{"formula": "lutetium scandium thallium selenide LuScTl2Se4", "sg": "P2/m, monoclinic", "xc": "r2SCAN meta-GGA", "average nearest-neighbor distance at the 6-coordinate Lu site [angstrom]": 2.809}